Simulation summary

[DFT (PBEsol)] V4GaS8 (space group F-43m), (001) surface, 14.4 Å film: work function = 5.28 eV